[r2SCAN molecular dynamics] graphite(0001), one impact of a neutral 5 eV Ar atom, incident at 60° from the normal, on a line that passes 1.79 Å from C at the top and 1.37 Å from C at the top, slab at 0 K, depths below the host's highest atom, negative above it (remark: the total energy wasn't well conserved; one trajectory, not a mean): kinetic energy of the slab (at 1.3 fs) = 0.00 eV, kinetic energy of the slab (at 15.6 fs) = 0.01 eV, kinetic energy of the slab (at 28.6 fs) = 0.03 eV, kinetic energy of the slab (at 41.6 fs) = 0.08 eV, kinetic energy of the slab (at 57.2 fs) = 0.27 eV, kinetic energy of the slab (at 59.8 fs) = 0.32 eV
[r2SCAN molecular dynamics] clean Pt(111), one impact of a neutral 14.3 eV Xe atom, incident at 45° from the normal, on a line that passes 0.44 Å from Pt at the top and 1.89 Å from Pt at the top, slab at 0 K, depths below the host's highest atom, negative above it (remark: one trajectory, not a mean): kinetic energy of the slab (at 91.1 fs) = 1.63 eV, kinetic energy of the slab (at 95.2 fs) = 2.85 eV, kinetic energy of the slab (at 142.1 fs) = 4.25 eV, kinetic energy of the slab (at 165.1 fs) = 4.12 eV, kinetic energy of the slab (at 188 fs) = 3.05 eV, kinetic energy of the slab (at 233.9 fs) = 2.07 eV
[r2SCAN molecular dynamics] clean W(110), one impact of a neutral 15 eV Ar atom, incident along the normal, aimed at a point 0.1 Å from the highest W atom, on a line that passes 0.10 Å from W at the top and 1.48 Å from W 2.1 Å below the top, slab at 0 K, depths below the host's highest atom, negative above it (remark: one trajectory, not a mean): kinetic energy of the slab (at 1.3 fs) = 0.00 eV, kinetic energy of the slab (at 8.9 fs) = 0.00 eV, kinetic energy of the slab (at 16.6 fs) = 0.00 eV, kinetic energy of the slab (at 24.3 fs) = 0.00 eV, kinetic energy of the slab (at 34.8 fs) = 0.87 eV, kinetic energy of the slab (at 36.4 fs) = 1.67 eV
[r2SCAN molecular dynamics] Cl-passivated 2×1 Si(100) surface with each dimer atom capped by a single Cl, one impact of a neutral 25 eV Ar atom, incident along the normal, on a line that passes 1.91 Å from Si 1.2 Å below the top and 0.14 Å from Si 2.5 Å below the top, slab at 0 K, depths below the host's highest atom, negative above it (remark: one trajectory, not a mean): kinetic energy of the slab (at 557.2 fs) = 2.77 eV
[r2SCAN molecular dynamics] bare monoclinic HfO2(-111), one impact of a neutral 25 eV Ar atom, incident along the normal, on a line that passes 0.80 Å from O 1.2 Å below the top and 1.59 Å from Hf 1.2 Å below the top, slab at 0 K, depths below the host's highest atom, negative above it (remark: one trajectory, not a mean): kinetic energy of the slab (at 218 fs) = 9.20 eV, kinetic energy of the slab (at 260 fs) = 8.52 eV